- Ba1 Hf1 O8 P2 [P3̄m1]: LDA average electron effective mass 0.65 m_0
- Ge1 La2 O6 Ti1 [R3̄]: PBEsol average electron effective mass 0.72 m_0
- ordered Ga₀.₈Al₀.₂P [R3m]: r²SCAN average electron effective mass 0.35 m_0
- F1 H2 Li3 [P3̄m1]: PBEsol average electron effective mass 0.49 m_0
- Li1 Nb1 O6 Te1 [R3]: r²SCAN average electron effective mass 0.66 m_0
- B1 Cu1 Hg1 Se4 Zn1 [I4̄]: AM05+U average electron effective mass 0.09 m_0
- As6 B1 Ga3 In2 [Pmm2]: r²SCAN average electron effective mass 0.05 m_0
- CsIrTe2 [P-3m1]: AK13 (remark: doubtful) average electron effective mass 0.74 m_0